{"compound": "LiAl(PO4)(OH)", "space_group": "P-1", "method": "DFT (r2SCAN)", "remark": "of the electrons alone, at long wavelengths", "birefringence": 0.0282}